We ran PET-OMat-S (machine-learned potential) on ScAuGa (space group P63mc) and found that its E<sub>form</sub> is -0.74 eV/atom.

We ran GGA-PBEsol on trigonal CaLa<sub>3</sub>Sn<sub>2</sub> (space group P-3m1, #164) (remark: doubtful: it includes the strain energy of another functional's geometry) and found that its E<sub>form</sub> is -0.61 eV/atom.

When rhombohedral ordered Ga<sub>0.2</sub>Al<sub>0.8</sub>As<sub>0.8</sub>Sb<sub>0.2</sub> (space group R3m, #160) is calculated with GGA-PBE (remark: doubtful: it includes the strain energy of another functional's geometry), the E<sub>form</sub> is -0.38 eV/atom.

We ran PET-MAD-S 1.6 (machine-learned potential) on orthorhombic PdPtGeSi (space group Pmn2<sub>1</sub>, #31) and found that its E<sub>form</sub> is -0.54 eV/atom.